Calculated properties

Calculations on the (100) face of CrIr2Rh (I4/mmm) (7.5 Å slab) with GGA-PBEsol yield an average nearest-neighbor distance of 2.541 angstrom, a separation of the film's two opposite outermost atomic planes of 5.539 angstrom and a shortest nearest-neighbor distance of 2.507 angstrom.
With SevenNet-l3i5 (machine-learned potential), we obtain for a neutral oxygen vacancy (V_O) (2-fold site) in AuMgO6Se2 (P-1) (30-site supercell, all Δμ = 0 relative to the elemental phases) a ΔEf of 1.3 eV.
Calculations on a phosphorus dopant on a sulfur site (P_S) (site 1 of 3) in ordered PtSSe0.25Te0.75 (Cm) (substitution level 1/12) with GGA-PBEsol yield an a-axis length of 10.05 angstrom, a b of 7.553 angstrom, a cell parameter along the c axis of 8.222 angstrom, an average distance from the impurity site to the 3 nearest atoms of 2.422 angstrom and a relative variation of the volume per atom of -1.162 %.
Calculations on the (110) face of ScY2Zn (P4mm) (9.7 Å slab) with WC yield a vacuum work function of 2.4 eV.
Calculations on the (110) surface of W3Mo2Ge2Si8 (C2/m) (7.8 Å film) with r²SCAN yield an average nearest-neighbor distance of 2.503 angstrom, a separation of the film's two opposite outermost atomic planes of 7.502 angstrom and a shortest nearest-neighbor distance of 2.362 angstrom.
Calculations on a hafnium dopant on a chromium site (Hf_Cr) in C15 Cr2Nb (25% Hf doping) with v2-sregTM yield a mean density of states in a window of roughly ±0.4 eV centred on EF of 0.782 states/eV per atom.
Calculations on B2Mn3 (P4/mbm) with AM05 yield a net magnetic moment μ of 0.7 μB per atom.
With HSEsol, we obtain for the (110) face of Fe6Ni2PdPt (P4mm) (7.5 Å slab) a mean density of states in a window of roughly ±0.2 eV centred on EF of 0.338 states/eV per atom, a spin polarization around the Fermi energy of -33.37 % and a largest on-site spin moment of 3.522 μ_B.